DFT results

La₃ScP₄ in Pm3̄m, no. 221
functional: PET-OMAD-S (machine-learned potential)
G_Hill: 24.46 GPa
Hill-averaged Young's modulus: 65.00 GPa
highest zone-center phonon frequency of the computed cell: 219.9 cm^-1
Poisson's ratio (Voigt–Reuss–Hill average): 0.329
speed of sound (longitudinal, polycrystalline): 4.454 km/s
speed of sound (shear waves, polycrystal): 2.249 km/s

AgCuSn₂ in P3̄m1, no. 164
functional: revPBE
remark: without LO-TO splitting
highest Γ-point phonon frequency: 184 cm^-1

fluorite-type PtAl2 in Fm-3m, at 1.5 GPa
functional: GGA-PBEsol
minimum optical phonon frequency ω_min at the Γ point (imaginary modes negative): 243.6 cm^-1
total EPC strength λ: 0.402
electron MFP at 300 K: 13.58 nm

alpha-MgH2 in P42/mnm, +2.25% shear strain between [001] and [100]
functional: PBEsol on HSE06 bands+SOC
direction-averaged μe at 300 K: 144.2 cm²/Vs